Q: What does r²SCAN+D4 give for SbHCl2 [Pnma]?
A: The formation energy per atom is -0.63 eV/atom.

Task: estimate the GGA-PBE result for MgOs2Si [Fm-3m, no. 225].
Answer: formation energy per atom 0.01 eV/atom

Q: What does r²SCAN+rVV10 give for Rb2LiCuCl6 [Pnnm, no. 58]?
A: The formation energy per atom is -1.64 eV/atom.

Task: estimate the r²SCAN+U result for Fr5Co2O7 [Pc].
Answer: formation energy per atom -1.21 eV/atom

Task: estimate the r²SCAN+U result for Sr2FeSbO6 [P2_1/m, no. 11].
Answer: formation energy per atom -2.44 eV/atom

Q: What does r²SCAN give for NaGeO(AsO4) [C2/c, no. 15]?
A: The formation energy per atom is -1.71 eV/atom.

Task: estimate the r²SCAN+rVV10 result for PdTeBr8 [C2/m, no. 12].
Answer: formation energy per atom -0.30 eV/atom

Task: estimate the r²SCAN+rVV10 result for PdTcBr6 [C2/m, no. 12].
Answer: formation energy per atom -0.47 eV/atom

Task: estimate the r²SCAN result for Ag2Se [R-3].
Answer: formation energy per atom -0.05 eV/atom
In the lab, Ag2Se (P212121) shows a formation enthalpy of -9 kcal/mol (298 K).

Task: estimate the GGA-PBE result for TiTaB4 [P6/mmm, no. 191].
Answer: formation energy per atom -0.89 eV/atom

Q: What does r²SCAN give for Hf2Co2Sn [P4/mbm]?
A: The formation energy per atom is -0.37 eV/atom.

Task: estimate the r²SCAN+U+rVV10 result for K4Fe3Cl12 [I4/m, no. 87].
Answer: formation energy per atom -1.60 eV/atom

Q: What does r²SCAN give for CrVO4 [C2, no. 5]?
A: The formation energy per atom is -2.41 eV/atom.

Task: estimate the r²SCAN result for KPt2ScO6 [P-31m, no. 162].
Answer: formation energy per atom -1.62 eV/atom

Task: estimate the r²SCAN+D3 result for SbOCl4 [P1, no. 1].
Answer: formation energy per atom -0.85 eV/atom

Q: What does r²SCAN give for Ce4Ni15Al5 [Cmmm, no. 65]?
A: The formation energy per atom is -0.47 eV/atom.

Q: What does r²SCAN give for NiMnSbO6 [C2/m, no. 12]?
A: The formation energy per atom is -1.52 eV/atom.

Task: estimate the r²SCAN result for CuAs2Cl [P2_1/m, no. 11].
Answer: formation energy per atom -0.33 eV/atom

Task: estimate the r²SCAN result for Mn3Fe2O8 [C2/m, no. 12].
Answer: formation energy per atom -1.90 eV/atom

Task: estimate the r²SCAN result for Ir5Cu3 [P-6m2, no. 187].
Answer: formation energy per atom 0.06 eV/atom

Q: What does r²SCAN+U give for CuMn2F6 [P-1, no. 2]?
A: The formation energy per atom is -2.59 eV/atom.

Q: What does GGA-PBE give for CeTiSi [P4/nmm, no. 129]?
A: The formation energy per atom is -0.55 eV/atom.

Q: What does r²SCAN+U give for NiF3 [Fm-3m, no. 225]?
A: The formation energy per atom is -1.77 eV/atom.

Q: What does HSE give for Rb3Ag3Sb2 [R-3m, no. 166]?
A: The formation energy per atom is -0.40 eV/atom.